DFT results

At the r2SCAN+rVV10 level, triclinic C12H12Na2O14Rb2 (space group No. 2) shows a calculated least direct gap of 5.18 eV.
According to r2SCAN meta-GGA, tetragonal Ca3ScGa4 (space group No. 123) has a resistivity times mean free path along worst axis of 21.2 ×10⁻¹⁶ Ω m².
According to r2SCAN meta-GGA, orthorhombic Pt7Ag5 (space group No. 25) has an electrons per atom (filled shells, Pt 5d) of 9.0, a band centre from the Fermi level (filled shells, Pt 5d) of -2.92 eV, an electrons per atom (filled shells, Ag 4d) of 9.8 and a band centre from the Fermi level (filled shells, Ag 4d) of -4.42 eV.
At the r2SCAN meta-GGA level, CoNiSi4 (space group R-3m) shows an interband ε2 (0.5 eV) of 15, an interband ε2 (0.75 eV) of 26, an interband ε2 (1 eV) of 8.2, an interband ε2 (1.25 eV) of 5.7, an interband ε2 (1.5 eV) of 5.5 and an interband ε2 (2 eV) of 6.7.
At the r2SCAN+rVV10 level, monoclinic Rb2ThPuTe4 (space group No. 10) shows a net moment of 0.00 μB/atom.
At the r2SCAN meta-GGA level, La3Al9Ge2 (space group Immm) shows a volume of 21.1 Å³/atom.
At the r2SCAN+U+rVV10 level, CuMn2O6 (space group P-31m) shows a volume of 10.1 Å³/atom.
According to r2SCAN meta-GGA, monoclinic Ca2RhSnO6 (space group No. 14) has a field gradient Vzz (Sn) of -3.54 ×10²¹ V/m² and a field gradient's asymmetry (Sn) of 0.77.
According to r2SCAN+rVV10, monoclinic BiSb9 (space group No. 8) has a field gradient Vzz (Bi) of -7.90 ×10²¹ V/m², a field gradient's asymmetry (Bi) of 0.88, a quadrupole coupling size (Bi) of 80.6 MHz and a highest NQR line (Bi) of 12.6 MHz.
According to r2SCAN meta-GGA, monoclinic AgIn (space group No. 12) has a mean Bader charge (Ag) of -0.24 e and a mean Bader charge (In) of 0.24 e.
At the r2SCAN+rVV10 level, hexagonal KAuTe (space group No. 194) shows an electrons per atom (filled shells, Te 5p) of 4.8 and a band centre from the Fermi level (filled shells, Te 5p) of -3.18 eV.
According to r2SCAN meta-GGA, EuSi2O2N2 (space group P1) has an electron mass (at 3° from c) of 0.49 m_e, an electron mass (at 17° from b) of 0.64 m_e and an electron mass (at 17° from the normal to the bc plane) of 0.67 m_e.
According to r2SCAN+rVV10, orthorhombic SrLaCuTeS2 (space group No. 63) (remark: elastically unstable) has an elastic constant (C44) of -6.8 GPa, an elastic constant (C55) of 26.3 GPa and an elastic constant (C66) of 30.0 GPa.
At the r2SCAN meta-GGA level, the 99Ru Mössbauer spectrum of tetragonal NbNi2Ru (space group No. 123) shows an isomer shift against Ru metal (Ru) of 0.01 mm/s, a quadrupole coupling (Ru) of -0.56 mm/s, a field gradient Vzz (Ru) of -7.17 ×10²¹ V/m² and a field gradient's asymmetry (Ru) of 0.00.
According to r2SCAN shifted to the HSE06 gap, orthorhombic MgTa2N4 (space group No. 63) has a refractive index at long wavelengths of 3.07, an electronic permittivity of 9.42, a refractive index at 589 nm of 3.61, a birefringence at long wavelengths of 0.303, a birefringence at 589 nm of 0.634 and an onset of direct absorption at 1 per μm of 2.15 eV.
According to r2SCAN+U, PrCu3Fe4O12 (space group Im-3) (remark: 4f levels left out) has an energy above hull of 18 meV/atom, a density of 6.08 g/cm³ and a net moment without 4f moments of 0.00 μB per formula unit.